Simulation summary

formula  space group  case  method  result
hexagonal YCsO₂  P6₃/mmc, No. 194  temperature: 300  self-consistent phonons (a learned potential corrected by r²SCAN, on DFT's structure as the potential relaxed it when warm)  static ω_min in the supercell (SCPH, r2SCAN-corrected ML potential, T = 300 K) 23 cm^-1; static-limit frequency of the lowest-lying mode that doubles the unit cell, from SCPH at 300 K with a machine-learned potential corrected to the r2SCAN level 23 cm^-1; static-limit frequency of the softest q = 0 optical phonon at 300 K from SCPH with a machine-learned force field corrected to r²SCAN 43 cm^-1; anharmonicity score σ^A at 300 K from SCPH using an r2SCAN-corrected MLIP 0.23; SCPH volume V at T = 300 K with an interatomic potential corrected to the r2SCAN level 18.73 Å³/atom; vibrational free energy at 300 K from SCPH with an r2SCAN-corrected potential -0.1 meV atom⁻¹
rhombohedral Sn₂Tl₂Te₃  R-3m, No. 166  -  vdW-DF-cx  calculated band gap 0.1 eV
orthorhombic Ga₉Sb₇H₂Te₂  Amm2, No. 38  -  r²SCAN+D4  formation energy from the elements -0.2 eV per atom
hexagonal thallium(I) arsenate  P6₃, No. 173  -  r²SCAN+rVV10  mean refractive index change per unit pressure 103.71 10⁻³ per GPa; maximum stress-optic coefficient 32.2 per TPa; maximum acousto-optic figure of merit M2 for longitudinal waves 282.16 10⁻¹⁵ s³/kg; max. Brillouin FOM (n⁷p²/ρv) 1904.4 10⁻⁹ m² s/kg